DFT results

[an NMR calculation (GIPAW in r²SCAN-L)] Cu4Si5S8 (I-4m2), element: Si: max. shielding span Ω(²⁹Si) = 107 ppm